DFT results

Q: What does PBEsol give for Bi_Sb^{×} in rhombohedral Sc2SbBi (space group R-3m) (28-site supercell)?
A: The electronic density of states near the Fermi level (within about 0.4 eV) is 0.226 states/eV per atom.

Task: estimate the BEEF-vdW result for Au substituting for Mg in MgLa2MoO6 (space group C2/m) (1 in 4).
Answer: electronic density of states near the Fermi level (within about 0.4 eV) 0.290 states/eV per atom, spin polarization near E_F 94.77 %, total spin moment m_s of the cell 7 Bohr magnetons and highest spin magnetic moment among all atomic sites 1.385 Bohr magnetons

Task: estimate the r2SCAN result for V_W^{×} (8-fold site) in monoclinic Ta-W-Mo compound Ta3W2Mo (space group Pm) (36-site supercell).
Answer: electronic density of states near the Fermi level (within about 0.4 eV) 0.794 states/eV per atom

Q: What does PBEsol give for rhombohedral Pt-Ni compound Pt3Ni4 (space group R3m)?
A: The electronic density of states near the Fermi level (within about 0.4 eV) is 1.467 states/eV per atom, the spin polarization near E_F is -52.04 % and the highest spin magnetic moment among all atomic sites is 0.804 Bohr magnetons.